{"compound": "largely disordered Sc3Ir gate electrode on a-Al2O3, with 4.5 interfacial O atoms per nm²", "method": "DFT (r2SCAN)", "remark": "a learned potential made the glass; this method failed its lab check", "Φm,eff [eV]": 3.323}